Crystal & System & Functional & Remark & Energy difference from the wurtzite film, E − E$_{film}$(wurtzite) [meV per formula unit] \\
\hline
GaN with dual cation substitution by Zn (8.33%) and Hf (8.33%) in the layered-hexagonal (h-BN-type) phase, layers held planar & wz (0001) in-plane lattice, ε$_∥$ = -2%, 1 SQS, Ga$_{40}$Zn$_4$Hf$_4$N$_{48}$ & DFT-LDA & not checked against measurements & 559.2 \\